Task: estimate the r²SCANh result for orthorhombic TaLaO4.
Answer: net moment 0.00 μB per atom